formula	space group	system	theory	remark	result
bare (111)-oriented Rh	-	loss peak (mostly the C-H stretch of CH3 bonded to C; the higher in wavenumber of 2 such) in the infrared difference spectrum (after less before, reacting groups only, field normal to the surface, 20 cm-1 line width) of the step Et* + H* → C2H6 (earlier: C2H6 dissociates at a bond to H), cell area 1.0 nm²	r2SCAN+rVV10	such values missed their lab check in r2SCAN+rVV10; the product may have lower forms	harmonic wavenumber 3003 cm-1
RuSi	Pm-3m	Rh on Ru's site	r²SCAN	not checked against measurements	solution energy (against bulk Rh and bulk Ru) 0.30 eV
the gas-phase dissociative electron attachment e⁻ + GeMe3(O2CH) → GeMe2(O2CH)⁻ (rearranged) + CH3	-	-	CCSD(T)//ωB97X-D3(BJ)	not checked against measurements	thermochemical threshold energy at 0 K 1.42 eV
fluorinated α-Al2O3(0001), with 10.2 F per nm²	-	ligand transfer F* + SiHCl(CH3)2 → Cl* + SiHF(CH3)2, which hands Cl to a top Al atom (originally bonded to 2 O and 2 F), 1.37 nm² cell	rev-vdW-DF2//r2SCAN+rVV10	r2SCAN+rVV10 missed its lab check on barriers; a more strongly bound state lies off this path; the starting site has a lower form	overall barrier (largest rise from any state to a later one, desorption included) 0.50 eV
a-In–Ga–Zn–O with cation ratio In:Ga:Zn = 3:2:1	-	O atom (bonded to 1 In, 2 Ga and 1 Zn at 1.93 to 2.16 Å), no defects, quench #8	r2SCAN with semicore states	such values missed their lab check; a learned potential made the glass	quadrupole coupling C_Q of ¹⁷O 1.03 MHz
reaction MoF₆* + SiCl₃* → MoF₅* + SiCl₃F* on the Si-terminated Mo₅Si₃(110) surface	-	-	rev-vdW-DF2	this method puts whole depositions too far uphill	reaction energy (each species adsorbed separately) -0.71 eV
Si(100)-(2×1) with one OH and one H coadsorbed on each dimer in a non-alternating arrangement along the row	-	Cl atom (in Cl3Ge; bonded to Ge; accepting an H bond from O; one of 3 alike) of reacted GeCl4 (split into Cl3Ge (on Si) and Cl (on Si)), adsorbed at an areal density of 0.85/nm²	PBEsol ΔSCF on r2SCAN+rVV10 geometries	not checked against measurements; the surface is metastable, as it has a lower form; includes a rearrangement of the slab; other products may be lower	core-level Cl 2p3/2 binding-energy shift (relative to Cl bonded to Ge in gaseous GeCl4) -2.78 eV
amorphous Ga-Zn mixed oxide with a molar Ga-to-Zn ratio of 5:1	-	Zn atom (bonded to 4 O; 2.74 Å from the defect) at an O vacancy with one H 2.9 Å away (charge -1; as H on metal; the missing O was bonded to 3 Ga; the metals nearest to the vacant site are Ga at 1.5 Å, Ga at 1.6 Å, Ga at 2.1 Å, Ga at 3.1 Å and Ga at 3.5 Å)	r²SCAN	such values missed their lab check; a learned potential made the glass; metals trap two of the electrons	quadrupole coupling C_Q of ⁶⁷Zn 21.2 MHz; field-gradient asymmetry η 0.29
InN (space group P63mc) with 2.78% Ge occupancy of the In sites (8.9×10²⁰ Ge atoms per cm³)	-	regularly spaced neutral dopants, constrained to the pristine r2SCAN cell, no SO coupling	HSE06 on r2SCAN geometries	not checked against measurements	Fermi level above the conduction band edge (undoped host with as many electrons in rigid bands) 1.563 eV; density of states at the Fermi level (undoped host with as many electrons in rigid bands) 1.5e+21 per eV per cm³
3C-SiC	F-43m	N_C-V_Si complex, 3C polytype, charge -1, spin 1, about C3v symmetry, nucleus: N with 3 Si at 1.77 Å, part of the defect, 3.43 Å from the atom with the most spin	r2SCAN on HSE06 geometries	in a test radical the isotropic part was over 25% off the all-electron value	isotropic ¹⁴N hyperfine coupling a -1.40 MHz; axial ¹⁴N hyperfine coupling b (A∥ = a + 2b) -0.02 MHz
amorphous In-Ga mixed oxide with a molar In-to-Ga ratio of 1:2	-	Ga atom (bonded to 4 O; 3.83 Å from the defect) at an O vacancy (charge 0; the missing O was bonded to 3 In and 1 Ga; nearest metals In at 1.7 Å, Ga at 2.1 Å, In at 2.3 Å, In at 2.4 Å and Ga at 3.0 Å)	r²SCAN	not checked against measurements; a learned potential made the glass; with the core hole its sign may differ	initial-state Ga 1s binding-energy shift (relative to its element's mean in the defect-free film) 0.26 eV; initial-state Ga 1s binding-energy shift (relative to the same atom without the defect) 0.25 eV
Ga-doped antipolar orthorhombic Pbca Hf₀.₂₅Zr₀.₇₅O₂ with 6.25% Ga on the cation sites and 1.56% charge-compensating O vacancies on the O sites	-	stress-free, Zr₂₃Hf₇Ga₂O₆₃ SQS supercell, one configuration	HSE06 on r2SCAN+rVV10 geometries	not checked against measurements	highest filled level relative to the polar Pca21 phase's (aligned at the anions) -0.03 eV; lowest empty level relative to the polar Pca21 phase's (aligned at the anions) 0.07 eV
wurtzite GaN	P63mc	Ge on Ga's site next to Li on Ga's site, in its lowest form at each charge	HSEsol	not checked against measurements	transition level above valence band (0/-1) 0.76 eV; pressure coefficient of the transition level's height above the valence band (0/-1) -8 meV/GPa; pressure coefficient of the transition level's depth below the conduction band (0/-1) 45 meV/GPa
HfO₂(001) (monoclinic, clean surface)	-	C atom (bonded to 3 H and C; 1.9 Å above the adsorbate-free surface's top heavy atom) of intact adsorbed AlEt3, adsorbed at an areal density of 0.95/nm²	r2SCAN on r2SCAN+rVV10 geometries	the surface is metastable, as it has a lower form; at best metastable, as a reacted form is lower	Bader charge of C (ground state) 0.07 e; Bader charge of C (with the core hole, counting its charge) -1.04 e; adsorbate's gain of Bader electrons with the core hole (which overstates the charge transfer) 0.13
ZrC	Fm-3m	vacancy-assisted Ag migration, C-substitutional, in a pair with V_C, rich limits at Δμ_i = 0 or zero vacancy formation energy, whichever is reached first, without other compounds	r²SCAN	this method missed its lab check; diffusion in real samples may be far faster	activation energy of diffusion with equilibrium vacancies (Zr-rich) 3.29 eV; activation energy of diffusion with equilibrium vacancies (C-rich) 4.43 eV
gas-phase reaction Al(CH3CH(CH3)O)(CH3)2 + SiCl(OSiH3)3 → Al(CH3CH(CH3)O)(CH3)Cl + Si(CH3)(OSiH3)3	-	second reactant: a molecular model of a chloride; surface modeled: silica	transition-state theory with Eckart tunneling on PW6B95-D3(BJ)//ωB97X-D3(BJ)	not checked against measurements; the pair has a much lower bound form, so the molecule may stay on the site instead; another of the model's groups binds in the highest saddle, which may lie too low	log10 of the rate constant in cm³ molecule⁻¹ s⁻¹ (100 °C, high-pressure limit) -24.2; log10 of the rate constant in cm³ molecule⁻¹ s⁻¹ (200 °C, high-pressure limit) -23.0; log10 of the rate constant in cm³ molecule⁻¹ s⁻¹ (300 °C, high-pressure limit) -22.1; log10 of the rate constant in cm³ molecule⁻¹ s⁻¹ (400 °C, high-pressure limit) -21.5
adsorbed CH₃C(CH₂)NH₂ on Al-terminated NiAl(100)	-	-	r2SCAN+rVV10//rev-vdW-DF2	the same calculation in rev-vdW-DF2 missed its lab check on binding energies	harmonic free energy of adsorption at 10 Pa (200 °C) -1.35 eV; harmonic free energy of adsorption at 10 Pa (300 °C) -1.06 eV; harmonic free energy of adsorption at 10 Pa (400 °C) -0.76 eV
a-SiO₂/a-InGaZnO₄ stack	-	added O atom (bonded to 2 Si at 1.59 to 1.73 Å with an angle of 148°; 1.6 Å into the amorphous SiO2 from the interface) at interstitial O (charge -2; 1.6 Å into the amorphous SiO2 from the interface) in a stack	r2SCAN ΔSCF on HSE06 geometries	atoms' shifts narrowly missed their lab check; one small model of the interface; includes a wider rearrangement of the stack; atoms move off their sites; includes this model's interface dipole	core-level O 1s binding-energy shift (relative to the mean line inside the amorphous InGaZnO4 without the defect) -0.12 eV
a-In–Ga–Zn–O with cation ratio In:Ga:Zn = 1:2:1	-	In atom (bonded to 5 O at 2.06 to 2.19 Å), no defects, quench #8	r2SCAN with semicore states	such values missed their lab check, which had only other elements; a learned potential made the glass	quadrupole coupling C_Q of ¹¹⁵In 92 MHz
Mn substituting for Ni at the coincidence interface of NiAl(110) with bcc Ta(110)	-	one solute atom per 0.70 nm², matched at 2:3 surface cells, rotated by 0°, Ta strained by 0.1% and 0.1%	r²SCAN	not checked against measurements; an idealized interface, with no sites tried inside the Ta; the conductor would break within itself first	free-surface segregation energy from a substitutional site in bulk NiAl (negative if bound) (solute on the NiAl fracture surface) -0.61 eV
reaction Ir(CH2CHCHCH2)(Cp)* → Ir(cyclo[CCHCHCHCH])(CH2CHCHCH2)* + H* on Ir(211) precovered with 7.7 NH per nm²	-	surface cell area 1.82 nm²	r2SCAN+rVV10//rev-vdW-DF2	the same calculation in rev-vdW-DF2 missed its lab check on clean surfaces' barriers	activation barrier from the adsorbed reactant 1.18 eV; energy of the transition state less that on the clean surface, both relative to the gas 3.52 eV
Si₀.₅Ge₀.₅(100) dimer row with OH on Si and H on Ge in every dimer, alternating side to side	-	band of the symmetric Si-C stretch of CH3 bonded to Si (mixed with the symmetric Si-O stretch of O bonded to two Si; the lower in wavenumber of 2 such; one mode per cell) at the reacting site after the step O-H* + SiMe3(NMe2) → O-SiMe3* + HNMe2, cell area 1.2 nm²	rev-vdW-DF2	one random arrangement of the alloy; the product may have lower forms	mean length of the stretching bonds 1.874 Å
Ta(110) (clean surface)	-	ordered monolayer of the carboxylic acid C7H6O2 (R-COOH → RCOO* + ½ H2, R = phenyl)	rev-vdW-DF2	not checked against measurements; a small difference, which magnifies errors; at one density or more, a carboxylate has bent over, and binds through its carbon too	reaction energy per added molecule (on going from 3.72 to 4.35 per nm², negative if favourable) -3.2 eV; reaction energy per added molecule (on going from 4.35 to 5.21 per nm², negative if favourable) -0.9 eV
amorphous In-Ga mixed oxide with a molar In-to-Ga ratio of 1:1	-	O atom (of a hydroxyl; neighbours Ga at 1.95 Å (which has 5 O), In at 2.16 Å (5 O); H at 0.975 Å; 0.98 Å from the defect) at interstitial H (charge +1; as a hydroxyl; nearest metals Ga at 2.4 Å, Ga at 2.4 Å, In at 2.8 Å, In at 2.9 Å and Ga at 3.0 Å)	r²SCAN	such values missed their lab check; a learned potential made the glass; includes a lasting rearrangement of the glass	quadrupole coupling C_Q of ¹⁷O -4.92 MHz; field-gradient asymmetry η 0.85